Computed values

Crystal  Symmetry  Functional  Calculated direct gap Eg^dir [eV]  ρ [g/cc]  Energy above the lowest-energy combination of other phases [meV/atom]  expt.
Cu2Se3Si  Cc  r2SCANh  1.38  5.25  -1  density = 5.237 g/cm³ (β, monoclinic, X-ray density)